[HSE06@PBE] GaS, 2D sheet: calculated minimum direct energy gap = 3.625 eV